Computed values

1. Ti6Al2N (P-3m1, No. 164): HISS D(E) averaged from about 0.4 eV below to about 0.4 eV above EF 0.581 states/eV per atom
2. cubic Laves phase ZrIr2: HSE06 D(E) averaged from about 0.4 eV below to about 0.4 eV above EF 0.754 states/eV per atom
3. Sc4PdZnAl2 (R-3m, No. 166), neutral antisite Zn on the Sc sublattice (next to 4 Al, 3 Pd and 1 Zn), 32 atoms/cell: GGA-PBEsol D(E) averaged from about 0.4 eV below to about 0.4 eV above EF 0.654 states/eV per atom
4. Hf5TiNbN7 (R3m, No. 160), Sn on the Hf site (site 4 of 5), Sn doping level: 6.67%: r2SCAN-L D(E) averaged from about 0.4 eV below to about 0.4 eV above EF 0.330 states/eV per atom
5. Hf2InN (P6_3/mmc, No. 194), neutral antisite Hf on the In sublattice, 32 atoms/cell: r2SCAN+SOC D(E) averaged from about 0.4 eV below to about 0.4 eV above EF 0.402 states/eV per atom
6. TaNb2C3 (P4/nmm): r2SCAN+SOC D(E) averaged from about 0.4 eV below to about 0.4 eV above EF 0.320 states/eV per atom
7. SrY3Co (R-3m, No. 166), Zn on the Co site, substitution level 1/7: r²SCAN D(E) averaged from about 0.4 eV below to about 0.4 eV above EF 1.196 states/eV per atom
8. Zr3Co8Ni (Cm), neutral Co vacancy (site 2 of 4), 36-atom cell: HSE06 D(E) averaged from about 0.4 eV below to about 0.4 eV above EF 0.441 states/eV per atom, spin polarization near the Fermi level 9.34 %, total magnetic moment per cell 37.99 μ_B, largest single-site spin moment (m_max) 2.073 μ_B
9. Ag4CuIn (Cm, No. 8): r²SCAN D(E) averaged from about 0.4 eV below to about 0.4 eV above EF 0.274 states/eV per atom
10. Co2FeSi (Fm-3m), Ru substituting for Co, 1 in 16: LDA D(E) averaged from about 0.4 eV below to about 0.4 eV above EF 1.209 states/eV per atom, spin polarization near the Fermi level -61.26 %, largest single-site spin moment (m_max) 2.542 μ_B
11. Mg3Ir2RhIn3 (P-62m): HSE12 D(E) averaged from about 0.4 eV below to about 0.4 eV above EF 0.286 states/eV per atom
12. Hf7TiC8 (C2/m), Nb substituting for Hf (site 4 of 4), 1 in 14: GGA-PBEsol D(E) averaged from about 0.4 eV below to about 0.4 eV above EF 0.164 states/eV per atom
13. Mg4GaPb (P4/mmm, No. 123): r²SCAN D(E) averaged from about 0.4 eV below to about 0.4 eV above EF 0.327 states/eV per atom, Hill shear modulus 27.62 GPa, Hill-averaged Young's modulus 68.48 GPa, stiffness matrix element C11 81.41 GPa, stiffness matrix element C12 20.61 GPa, stiffness matrix element C13 28.16 GPa
14. Ca3AuSn3Ge2 (P31m, No. 157), neutral Ge monovacancy, 27 atoms/cell: r2SCAN+SOC D(E) averaged from about 0.4 eV below to about 0.4 eV above EF 0.363 states/eV per atom
15. ZrFe5Ga7 (C2, No. 5), neutral Ga monovacancy (next to 4 Fe and 6 Ga), 26 atoms/cell: HISS D(E) averaged from about 0.4 eV below to about 0.4 eV above EF 0.275 states/eV per atom, spin polarization near the Fermi level -15.83 %, total magnetic moment per cell 26.06 μ_B, largest single-site spin moment (m_max) 3.080 μ_B
16. Nb2Mo4IrAl (Pm, No. 6): HSE06 D(E) averaged from about 0.4 eV below to about 0.4 eV above EF 0.790 states/eV per atom
17. WTi2VC4 (R-3m, No. 166), Fe on the W site, substitution level 1/4: r²SCAN D(E) averaged from about 0.4 eV below to about 0.4 eV above EF 0.343 states/eV per atom
18. cubic perovskite BaMoO3 (Pm-3m): HSE12 D(E) averaged from about 0.4 eV below to about 0.4 eV above EF 0.292 states/eV per atom
19. Pd4AuSnAs2 (Immm): rev-vdW-DF2 D(E) averaged from about 0.4 eV below to about 0.4 eV above EF 0.469 states/eV per atom
20. YPd2Al (P6_3/mmc, No. 194): LDA D(E) averaged from about 0.4 eV below to about 0.4 eV above EF 0.540 states/eV per atom
21. Gd5Sb3 (P6_3/mcm, No. 193), neutral H interstitial, 32 atoms/cell: r²SCAN D(E) averaged from about 0.4 eV below to about 0.4 eV above EF 0.651 states/eV per atom, spin polarization near the Fermi level 4.89 %, total magnetic moment per cell 154.6 μ_B, largest single-site spin moment (m_max) 7.716 μ_B
22. HfAuIn (P-6m2), Ni substituting for Au, 1 in 12: HISS (remark: doubtful: the cells may differ in a second way, such as a distortion that only some of them made, so their differences needn't come from the stated change) D(E) averaged from about 0.4 eV below to about 0.4 eV above EF 0.370 states/eV per atom
23. alpha-tantalum hemicarbide (P-3m1, No. 164), Re on the Ta site, substitution level 1/18: HSE12s D(E) averaged from about 0.4 eV below to about 0.4 eV above EF 0.251 states/eV per atom
24. Pd5GaP (P4/mmm, No. 123), Zn on the Ga site, substitution level 1/4: GGA-PBEsol D(E) averaged from about 0.4 eV below to about 0.4 eV above EF 0.224 states/eV per atom